Simulation summary

| Compound | Space group | Case | Functional | Remark | Result |
|---|---|---|---|---|---|
| InAl3P2Sb2 | C2, monoclinic | - | r2SCAN meta-GGA | - | hole mass (harmonic mean over directions) 0.266 m_e; shear modulus (Hill average) 37.49 GPa; Young's modulus (Hill average) 94.78 GPa; Poisson's ratio (Hill average) 0.264; Vickers hardness (empirical estimate) 5.661 GPa; longitudinal speed of sound in a polycrystal 5.383 km/s |
| Ta2NbB6 | P-31m, trigonal | - | HISS | - | density of states within about 0.4 eV of the Fermi level 0.264 states/eV per atom |
| MgTiSiO5 | P1, triclinic | - | PBEsol+DMFT | - | largest lasting moment of a d shell in the paramagnet 0.034 μB; largest instantaneous moment of a d shell 1.157 μB |
| SrTa2Nb2O6 | P4/mmm | neutral O vacancy (2-fold site), 33-atom cell | r2SCAN meta-GGA | - | mean outward shift of the defect site's first shell of neighbours -0.067 Å; largest shift of a host atom 0.084 Å |
| Ta2NbW2Mo4 | C2/m, monoclinic | (100) surface plane, d_slab = 19.3 Å | r2SCAN meta-GGA | - | work function 4.25 eV |
| CaLaCuSSe2 | Cmcm, orthorhombic | Ca-site Sc, 1-in-6 replacement | vdW-DF2 | doubtful: it includes the strain energy of another functional's geometry | substitution energy 2.11 eV |
| Sr4PSe2 | Cmcm | - | HSE06 hybrid DFT | - | density of states within about 0.4 eV of the Fermi level 0.377 states/eV per atom |
| Sc2BiSbTe6 | Pm, monoclinic | - | HSE06+D3 | - | lattice constant a 7.297 Å; lattice constant b 4.214 Å; lattice constant c 10.49 Å; density 6.280 g/cm³; mean distance to the nearest neighbour 2.919 Å; β of the conventional cell 103.4 ° |
| Fe4Pt4Pd2MnNi5 | P2/m, monoclinic | - | PET-OMat-S (machine-learned potential) | - | shear modulus (Hill average) 85.19 GPa; Young's modulus (Hill average) 219.0 GPa; highest zone-centre vibration of the computed cell 253.7 cm⁻¹; energy of mixing from Fe2Pt2PdNi3 and Fe2Pt2PdMn3 in the C2/m structure -10.29 meV/atom; Poisson's ratio (Hill average) 0.285; longitudinal speed of sound in a polycrystal 4.806 km/s |
| LiNbO2 | P63/mmc | Mg substituting for Li, 1 in 8 | HSE06 hybrid DFT | doubtful: it includes the strain energy of another functional's geometry | substitution energy 1.95 eV |
| ordered CdSe0.125Te0.875 | Pmm2, orthorhombic | - | r2SCAN meta-GGA | - | mean electron effective mass 0.09 electron masses |
| K3RbCd2Cl4Br4 | Amm2, orthorhombic | - | r2SCAN meta-GGA | - | mean electron effective mass 0.47 electron masses |